Calculated properties

1. interstitial hydrogen near the interface between GeO₂ and Ge(001), interface 2, 7.7 Å deep in Ge, 2 bonded Ge neighbours when charged +1, 1 when charged -1: HISS (remark: one site in one model; a metastable level in HSE06; its depth differs with its charge; the same calculation in HSE06 missed its lab check) (0/-1) charge transition level above the Ge VBM 0.49 eV
2. α-cristobalite SiO₂(101) surface with 4.9 single silanol groups per nm², band of the Si-O stretch of OH bonded to Hf and Si (one mode per cell) at the reacting site after the step O-HfCl3* + H2O2 → O-HfCl2(OOH)* + HCl (earlier: HfCl4 binds at O-H and loses Cl as HCl), 1.6 nm² surface cell: PBEsol (remark: such values missed their lab check in r2SCAN+rVV10; the product may have lower forms; less sure, as it couples to atoms that were held) band position (harmonic approximation) 809 cm^-1
3. V_Ga near the interface of HfO₂ with the (110) face of GaAs, distance 3.3 Å into GaAs from interface 2, (110) lower face of GaAs meeting HfO₂, site coordinated by 4 As: HISS (remark: one site in one model; the same calculation in HSE06 missed its lab check) -2/-3 CTL relative to the GaAs VBM 0.86 eV
4. amorphous phase of In-Ga-Zn-O with 5:1:6 cation stoichiometry, Zn atom (neighbours O at 1.94, 2.00 and 2.01 Å; H at 1.73 Å; nearest metal Zn at 2.99 Å; 1.73 Å from the defect) at an O vacancy holding two H (charge 0; as two H on metals; the missing O was bonded to 4 Zn; nearest metals Zn at 1.9 Å, Zn at 1.9 Å, Zn at 1.9 Å, Zn at 2.2 Å and Ga at 3.5 Å): HSE06 on r2SCAN geometries (remark: such values missed their lab check; a learned potential made the glass) ⁶⁷Zn NQCC (C_Q) -13.4 MHz, quadrupolar asymmetry 0.35
5. Ni2Al3 (P-3m1), interstitial B, most stable site, B takes a site of Ni and pushes that atom out, B next to 8 Al and 3 Ni, host Ni displaced off the lattice sites: r2SCAN (remark: rough, from a coarse k-mesh) trace of the relaxation volume tensor -1.9 Å³
6. Sc₂O₃ (amorphous), one H2 molecule, solute at rest in its lowest-energy site in one amorphous cell, centred 2.01 Å from the nearest atom of the solute-free host, minimum solute–host separation r(H–O) = 1.98 Å: r2SCAN+rVV10 (remark: a learned potential made the glass; for the intact gas, which may also react with the glass) overall charge on the molecule by Bader partitioning -0.03 e, internuclear distance of the molecule's bond 0.761 Å, maximum host-atom displacement 0.27 Å, strain energy of the glass network 0.15 eV
7. bulk SiGe (F-43m) in which V substitutes for 6.25% of the Si (N_V = 1.5×10²¹ cm⁻³), chemically ordered alloy, periodic neutral impurities, r2SCAN lattice of the undoped host: r2SCAN (remark: not checked against measurements) average linear lattice expansion if the cell were free to relax 0.315 %, linear lattice strain per unit dopant concentration 2.15 Å³, calculated bandgap shift caused solely by the dopants' lattice strain 0.015 eV
8. rutile tin dioxide (P4₂/mnm), Ir replacing Sn (Ir_Sn), most stable geometry for each charge state: HSE06 (remark: not checked against measurements) relaxation volume at charge +2, Fermi level at the top of the valence band -5.0 Å³, relaxation volume of the defect with charge +2, electron chemical potential at the CBM 12.6 Å³